DFT results

Compound & Space group & System & Functional & Remark & ⁹¹Zr Fermi contact term A_iso [MHz] \\
\hline
ordered Hf0.5Zr0.5O2 & Pc & pair made of tungsten replacing hafnium and an oxygen-site vacancy (W_Hf–V_O), polar orthorhombic phase, Hf and Zr in alternate (001) planes, charge +1, spin 1/2, on the O site with 2 Hf and 2 Zr at a mean 2.19 Å, about C1 symmetry, nucleus: Zr with 7 O at 2.02 to 2.27 Å, 3.44 Å from the atom with the most spin & DD-PBE0 on HSE06 geometries & hardly checked against measurements for such a metal; the isotropic part is numerically unsure by about 3 MHz; the isotropic part lacks core polarization & -6.15 \\
monoclinic ZrO2 & P21/c & Si on Zr's site next to a vacancy of O, charge +1, spin 1/2, on the O site with 3 Zr at a mean 2.09 Å, about C1 symmetry, nucleus: Zr with 6 O at 2.03 to 2.29 Å, with the most spin & r2SCAN on HSE06 geometries & hardly checked against measurements for such a metal; this charge is never the stable one; much of the isotropic part may be the PAW potential's error; the isotropic part is numerically unsure by about 3 MHz; the orbital term is left out, and may be large; the isotropic part lacks core polarization; in a test radical the isotropic part was over 25% off the all-electron value & -114 \\